{"formula": "Cd3Zn5S5Se3", "sg": "Cm", "case": "neutral interstitial Cu atom, vs. pure elements, 32 atoms/cell", "xc": "HSE", "remark": "doubtful: it includes the strain energy of another functional's geometry", "formation energy [eV]": 2.66}